DFT results

## Lu2PdO4 (space group Cmce)
r2SCAN results
nearest-neighbour bond length d(Pd–O): 2.04 angstrom
nearest-neighbour bond length d(Lu–O): 2.17 angstrom

## warwickite-type MgScO(BO3)
r2SCAN results
nearest-neighbour bond length d(B–O): 1.37 angstrom
nearest-neighbour bond length d(Mg–O): 2.01 angstrom
nearest-neighbour bond length d(Sc–O): 2.02 angstrom

## Ac1 Cs1 Mg1 Te3 (space group P21/m)
r2SCAN+rVV10 results
nearest-neighbour bond length d(Mg–Te): 2.75 angstrom
nearest-neighbour bond length d(Ac–Te): 3.29 angstrom
nearest-neighbour bond length d(Cs–Te): 3.84 angstrom

## Cs2YPaS4 (space group P2/m)
r2SCAN+rVV10 results
nearest-neighbour bond length d(Y–S): 2.78 angstrom
nearest-neighbour bond length d(Pa–S): 2.80 angstrom
nearest-neighbour bond length d(Cs–S): 3.44 angstrom

## B1 Fe1 La1 N1 (space group P4/nmm)
r2SCAN results
nearest-neighbour bond length d(B–N): 1.45 angstrom
nearest-neighbour bond length d(Fe–B): 2.26 angstrom
nearest-neighbour bond length d(La–N): 2.59 angstrom

## K4 S10 U3 (space group I4mm)
r2SCAN+rVV10 results
nearest-neighbour bond length d(U–S): 2.41 angstrom
nearest-neighbour bond length d(K–S): 3.08 angstrom

## C1 Mg1 Zr3 (space group Cmcm)
r2SCAN results
nearest-neighbour bond length d(Zr–C): 2.28 angstrom
nearest-neighbour bond length d(Mg–Zr): 3.07 angstrom

## ordered Rb0.5K1.5AuSb (space group Pm)
r2SCAN+rVV10 results
nearest-neighbour bond length d(Au–Sb): 2.65 angstrom
nearest-neighbour bond length d(K–Au): 3.53 angstrom
nearest-neighbour bond length d(K–Sb): 3.53 angstrom
nearest-neighbour bond length d(Rb–K): 3.56 angstrom

## HfNi2Cu (space group I4/mmm)
r2SCAN results
nearest-neighbour bond length d(Hf–Ni): 2.63 angstrom
nearest-neighbour bond length d(Ni–Cu): 2.63 angstrom

## Co1 F5 Mg1 (space group P21/c)
r2SCAN+U results
nearest-neighbour bond length d(Co–F): 1.83 angstrom
nearest-neighbour bond length d(Mg–F): 1.94 angstrom

## F7 Pr1 Pt1 (space group P21/c)
r2SCAN results
nearest-neighbour bond length d(Pt–F): 1.94 angstrom
nearest-neighbour bond length d(Pr–F): 2.29 angstrom

## Na2NpBr6 (space group P42/mnm)
r2SCAN+rVV10 results
nearest-neighbour bond length d(Np–Br): 2.77 angstrom
nearest-neighbour bond length d(Na–Br): 2.91 angstrom